Calculated properties

Compound & Symmetry & Functional & Field gradient Vzz (Ni) [×10²¹ V/m²] & Field gradient's asymmetry (Ni) & Quadrupole coupling size (Ni) [MHz] & Highest NQR line (Ni) [MHz] \\
\hline
Yb4Ni2C5 & Pmm2 & DFT-r2SCAN & 7.43 & 0.11 & 29.1 & 14.6 \\